First-principles data

Calculations on CaY2Pd9 (P4/mmm) with DFT-r2SCAN yield a shortest Y–Pd distance of 2.87 Å, a first-neighbor distance r(Pd–Pd) of 2.88 Å and a shortest Ca–Pd distance of 2.90 Å.
With DFT-r2SCAN, we obtain for SrPdGaSn (R3m) a modulus of the palladium nuclear quadrupole coupling e²Qq/h of 66.1 MHz, a highest-frequency Pd NQR line of 19.8 MHz, a Vzz(Ga) of 8.26 ×10²¹ V/m², a gallium electric field gradient (EFG) asymmetry parameter of 0.00, a modulus of the gallium nuclear quadrupole coupling e²Qq/h of 34.1 MHz and a highest-frequency Ga NQR line of 17.1 MHz.
Calculations on TlZnInCl₆ (P312) with r2SCAN+rVV10 yield a formation energy per atom of -1.38 eV/atom.
Calculations on BiPt₂O₄ (I4₁/a) with DFT-r2SCAN yield a 6s-projected local density of states at the Fermi level per eV per bismuth atom of 0.11, a 6p-projected local density of states at the Fermi level per eV per bismuth atom of 0.030, a 5d-projected local density of states at the Fermi level per eV per platinum atom of 0.52 and a 2p-projected local density of states at the Fermi level per eV per oxygen atom of 0.22.
With DFT-r2SCAN, we obtain for Pd₈B₂As (C2/m) a shortest Pd–B distance of 2.01 Å and a shortest Pd–As distance of 2.54 Å.
Calculations on C₂H₇ClN₄O₄S (P-1) with r2SCAN+rVV10 yield a shear modulus of 7.2 GPa, an E of 19.1 GPa, a lateral contraction ratio ν of 0.32, a density of 1.88 g cm⁻³, a modulus of hydrostatic compression of 14.3 GPa and an AU of 4.5.
With DFT-r2SCAN, we obtain for Sr₂AlGe₃ (Fmmm) a reflectance at a wavelength of 450 nm of 46 %, a reflectance at a wavelength of 550 nm of 41 %, a reflectance at a wavelength of 633 nm of 42 % and a reflectance at a wavelength of 650 nm of 43 %.
With DFT-r2SCAN, we obtain for Nb₄C₂BiAs (P-6m2) an imaginary part of the interband dielectric function at 0.5 eV of 65, an imaginary part of the interband dielectric function at 0.75 eV of 46, an imaginary part of the interband dielectric function at 1 eV of 32, an imaginary part of the interband dielectric function at 1.25 eV of 40, an imaginary part of the interband dielectric function at 1.5 eV of 36 and an imaginary part of the interband dielectric function at 2 eV of 22.
With DFT-r2SCAN, we obtain for Pd₄InGa₃ (R3) a shortest Pd–Ga distance of 2.55 Å and a shortest Pd–In distance of 2.68 Å.
With DFT-r2SCAN, we obtain for Nb2MoCr (Imma) a volume-normalized absorption cross section of a small nanosphere in water (400–700 nm) of 9.6 μm²/μm³ and a volume-normalized absorption cross section of a small nanosphere in water (700–1350 nm) of 3.9 μm²/μm³.
With DFT-r2SCAN, we obtain for Mg₃MnRh₄ (Pmmm) an occupation n_3d per Mn atom of 5.5, an occupied Mn 3d band center relative to the Fermi level of -2.70 eV, an occupation n_4d per Rh atom of 8.7 and an occupied Rh 4d band center relative to the Fermi level of -2.01 eV.
With r2SCAN+U, we obtain for Sr₃NiGe₂O₈ (P-3m1) an in-plane electron effective mass m*ab of 3.8 m_e.